{"compound": "low quartz (silica)", "system": "copper interstitial defect neighboring carbon incorporated on the oxygen sublattice, spin-polarized, total moment 0 μB at charge state +3 and 1 μB at charge state +2, not the lowest-energy structure but a metastable one at charge state +2", "method": "HISS", "remark": "the same atoms are lower as another defect; the pair isn't bound at some charges; an unsure charge correction; one vibration describes it poorly; such values missed their lab check", "electron–phonon coupling strength (Huang–Rhys factor) in charge state +3, from the geometry of charge state +2": 93, "effective vibrational energy ħΩ of the charge +3 state along the +3/+2 configuration coordinate [meV]": 16, "electron–phonon coupling strength (Huang–Rhys factor) in charge state +2, from the geometry of charge state +3": 73, "effective vibrational energy ħΩ of the charge +2 state along the +3/+2 configuration coordinate [meV]": 19, "emission linewidth at 0 K for electron capture by the +3 charge state [eV]": 0.57}